DFT results

Crystal	Symmetry	Theory	Result
Ti8Ta2Rh	C2/m	r2SCAN	mean Bader basin volume (Ti) 13.4 Å³; mean Bader basin volume (Ta) 25.6 Å³; mean Bader basin volume (Rh) 27.4 Å³
Ti-Rh-Zn compound Ti₅Rh₆Zn	#71	r2SCAN	mean Bader basin volume (Ti) 9.4 Å³; mean Bader basin volume (Rh) 19.2 Å³; mean Bader basin volume (Zn) 11.8 Å³